Task: estimate the r2SCAN+rVV10 result for orthorhombic Ge₂Te₂S [Cmc2₁, No. 36].
Answer: ε2^inter(0.5 eV) 76, ε2^inter(0.75 eV) 36, ε2^inter(1 eV) 27, ε2^inter(1.25 eV) 15, ε2^inter(1.5 eV) 10 and ε2^inter(2 eV) 15

Task: estimate the r2SCAN+rVV10 result for tetragonal MgY₂Sb₄ [P4̄m2, No. 115].
Answer: ε2^inter(0.5 eV) 30, ε2^inter(0.75 eV) 13, ε2^inter(1 eV) 9.2, ε2^inter(1.25 eV) 7.9, ε2^inter(1.5 eV) 8.0 and ε2^inter(2 eV) 12

Task: estimate the DFT-r2SCAN result for orthorhombic Hg₂K₃ [Immm, No. 71].
Answer: ε2^inter(0.5 eV) 25, ε2^inter(0.75 eV) 23, ε2^inter(1 eV) 15, ε2^inter(1.25 eV) 14, ε2^inter(1.5 eV) 9.3 and ε2^inter(2 eV) 1.7

Task: estimate the DFT-r2SCAN result for monoclinic Ni₂Ca₃As₄ [C2/m, No. 12].
Answer: ε2^inter(0.5 eV) 11, ε2^inter(0.75 eV) 9.3, ε2^inter(1 eV) 8.6, ε2^inter(1.25 eV) 11, ε2^inter(1.5 eV) 16 and ε2^inter(2 eV) 19

Q: What does DFT-r2SCAN give for tetragonal In₁₅Mg₄Ca [P4/mmm, No. 123]?
A: The ε2^inter(0.5 eV) is 149, the ε2^inter(0.75 eV) is 140, the ε2^inter(1 eV) is 88, the ε2^inter(1.25 eV) is 49, the ε2^inter(1.5 eV) is 29 and the ε2^inter(2 eV) is 14.

Task: estimate the DFT-r2SCAN result for Sc5Se6 [C2/m].
Answer: ε2^inter(3 eV) 3.9 and ε2^inter(5 eV) 8.1

Q: What does DFT-r2SCAN give for orthorhombic Al₃Zn₈La₃ [Immm, No. 71]?
A: The ε2^inter(0.5 eV) is 83, the ε2^inter(0.75 eV) is 58, the ε2^inter(1 eV) is 44, the ε2^inter(1.25 eV) is 39, the ε2^inter(1.5 eV) is 32 and the ε2^inter(2 eV) is 24.

Task: estimate the r2SCAN+rVV10 result for CsInO [Cmce].
Answer: ε2^inter(3 eV) 0.99 and ε2^inter(5 eV) 4.5

Task: estimate the DFT-r2SCAN result for tetragonal Al₇PdSr₂ [P4̄m2, No. 115].
Answer: ε2^inter(3 eV) 15 and ε2^inter(5 eV) 4.8

Q: What does DFT-r2SCAN give for orthorhombic Co₂Ca₂SiC [Immm, No. 71]?
A: The ε2^inter(3 eV) is 8.2 and the ε2^inter(5 eV) is 4.3.

Q: What does DFT-r2SCAN give for hexagonal GaMo₄GeC₂ [P6̄m2, No. 187]?
A: The ε2^inter(3 eV) is 15 and the ε2^inter(5 eV) is 10.

Task: estimate the DFT-r2SCAN result for orthorhombic Sn₅Sr [Immm, No. 71].
Answer: ε2^inter(3 eV) 9.8 and ε2^inter(5 eV) 5.3

Q: What does DFT-r2SCAN give for orthorhombic Ir₂Mg₂Ge [Immm, No. 71]?
A: The ε2^inter(0.5 eV) is 40, the ε2^inter(0.75 eV) is 19, the ε2^inter(1 eV) is 13, the ε2^inter(1.25 eV) is 13, the ε2^inter(1.5 eV) is 17 and the ε2^inter(2 eV) is 12.

Q: What does DFT-r2SCAN give for rhombohedral AuAg₂MgY₄ [R3̄m, No. 166]?
A: The ε2^inter(3 eV) is 7.9 and the ε2^inter(5 eV) is 5.3.

Task: estimate the DFT-r2SCAN result for monoclinic Zn₂Pd₃Sc₄ [C2/m, No. 12].
Answer: ε2^inter(3 eV) 12 and ε2^inter(5 eV) 9.5

Task: estimate the DFT-r2SCAN result for tetragonal PdY₂Ca [P4/mmm, No. 123].
Answer: ε2^inter(3 eV) 3.3 and ε2^inter(5 eV) 6.4

Task: estimate the DFT-r2SCAN result for tetragonal Eu₂O₂Te [I4/mmm, No. 139].
Answer: ε2^inter(0.5 eV) 28, ε2^inter(0.75 eV) 8.8, ε2^inter(1 eV) 3.3, ε2^inter(1.25 eV) 1.5, ε2^inter(1.5 eV) 1.5 and ε2^inter(2 eV) 0.29

Task: estimate the DFT-r2SCAN result for rhombohedral Sn₂AuAg [R3m, No. 160].
Answer: ε2^inter(0.5 eV) 59, ε2^inter(0.75 eV) 46, ε2^inter(1 eV) 62, ε2^inter(1.25 eV) 48, ε2^inter(1.5 eV) 36 and ε2^inter(2 eV) 14

Task: estimate the DFT-r2SCAN result for orthorhombic AgNi₂Mg₆ [Immm, No. 71].
Answer: ε2^inter(0.5 eV) 115, ε2^inter(0.75 eV) 53, ε2^inter(1 eV) 30, ε2^inter(1.25 eV) 29, ε2^inter(1.5 eV) 25 and ε2^inter(2 eV) 19

Q: What does DFT-r2SCAN give for tetragonal ordered Ir₂ZnSn₀.₅Ge₀.₅ [P4/mmm, No. 123]?
A: The ε2^inter(3 eV) is 12 and the ε2^inter(5 eV) is 7.9.

Q: What does DFT-r2SCAN give for Y5Ni2Si [I4/mcm]?
A: The ε2^inter(3 eV) is 11 and the ε2^inter(5 eV) is 6.3.

Task: estimate the DFT-r2SCAN result for orthorhombic Ga₂Ca₃ [Immm, No. 71].
Answer: ε2^inter(0.5 eV) 8.1, ε2^inter(0.75 eV) 18, ε2^inter(1 eV) 25, ε2^inter(1.25 eV) 30, ε2^inter(1.5 eV) 24 and ε2^inter(2 eV) 15

Task: estimate the DFT-r2SCAN result for tetragonal CoFe₈ [I4/mmm, No. 139].
Answer: ε2^inter(3 eV) 15 and ε2^inter(5 eV) 5.8

Q: What does DFT-r2SCAN give for Pd2ZrSn [P63/mmc]?
A: The ε2^inter(3 eV) is 18 and the ε2^inter(5 eV) is 8.0.